| compound | space group | case | method | remark | result |
|---|---|---|---|---|---|
| MgHgS2 | Pmc21 | neutral S vacancy (site 2 of 2), 32-atom cell | r²SCAN | - | calculated largest eigenvalue gap in the neighborhood of the Fermi level 2.042 eV; calculated highest occupied to lowest unoccupied eigenvalue gap 2.042 eV |
| 6R-TaSe2 | - | rhodium replacing tantalum (Rh_Ta) (site 1 of 2), on 1 of 8 sublattice sites | r2SCAN+D3(BJ) | doubtful: the cells may differ in a second way, such as a distortion that only some of them made, so their differences needn't come from the stated change | DOS within ~0.4 eV of EF 0.435 states/eV per atom |
| rhombohedral GaS | R-3m | zirconium replacing gallium (Zr_Ga), on 1 of 14 sublattice sites | HSE06+D3(BJ) | - | calculated highest occupied to lowest unoccupied eigenvalue gap 0.859 eV; total magnetic moment per cell 1 μB; largest local magnetic moment (spin contribution) 0.591 μB |
| BaCoSi | P4/nmm | - | GGA-PBEsol | without LO-TO splitting | ω_max(Γ) 395 cm^-1 |
| monoclinic RuCo2Ni3Cu2 | C2/m | - | GGA-PBEsol | - | magnetic moment 0.56 μB per atom |
| tetragonal USiSe | I4/mmm | - | mTASK | - | DOS within ~0.4 eV of EF 0.922 states/eV per atom; spin polarization near the Fermi level 77.68 %; largest local magnetic moment (spin contribution) 2.112 μB |
| monoclinic K2Zn2ScInCl12 | C2 | - | HSE | - | mixing energy relative to KZnInCl6 and KZnScCl6 in the P312 structure -0.027 meV/atom |
| tetragonal NiPd2Fe | P4/mmm | - | TM | - | magnetic moment 1.15 μB per atom |
| Cu2SnS3 | - | slab cut parallel to the (010) plane, around 11 Å in thickness, indices relative to the ordered structure's axes, outermost S exchanged for O | HSE | - | calculated band gap 0.38 eV |
| monoclinic CaRu2S4O2 | C2 | - | GGA-PBEsol | - | average distance d_avg from O to the 2 nearest atoms 1.983 angstrom; average distance d_avg from S to the 2 nearest atoms 2.322 angstrom |
| tetragonal Cu3AuLi16 | I4/m | - | HSEsol+SOC | - | calculated band gap 0.00 eV |
| monoclinic Y2OsNiSi4 | Pm | - | GGA-PBEsol | - | DOS within ~0.4 eV of EF 0.462 states/eV per atom |
| (11-20)-oriented rhombohedral Sc2Te3 surface | R-3 | 10.6-Å-thick slab | GGA-PBEsol | - | VBM depth below vacuum 5.35 eV |
| Na3CrSiCO7 | P21/m | - | r2SCAN+rVV10 | - | largest local magnetic moment (spin contribution) 2.516 μB |
| (0001)-oriented hexagonal ErH3O3 surface | P63/m | 7.0-Å-thick slab | GGA-PBEsol | not the ground state | VBM depth below vacuum 4.51 eV |
| (10-10)-oriented hexagonal AuRhO2 surface | P63/mmc | 8.0-Å-thick slab | GGA-PBEsol | - | surface energy γ 1.16 J/m² |